First-principles data

Crystal; Space group; Case; Functional; Result
NbFeMn₂O₆; R3, No. 146; -; r2SCAN+U; "Mn RMS displacement per axis at 0 K 0.044 Å; Fe RMS displacement per axis at 0 K 0.040 Å; Nb RMS displacement per axis at 0 K 0.033 Å; O RMS displacement per axis at 0 K 0.056 Å"
GaBF₄; Pnma, No. 62; electron carriers; r2SCAN+SOC; "thermoelectric power at 300 K and a carrier density of 1e+18 cm⁻³ -541 μV K⁻¹; thermoelectric power at 300 K and a carrier density of 1e+19 cm⁻³ -344 μV K⁻¹; thermoelectric power at 300 K and a carrier density of 1e+20 cm⁻³ -160 μV K⁻¹; thermoelectric power at 300 K and a carrier density of 1e+21 cm⁻³ -52 μV K⁻¹"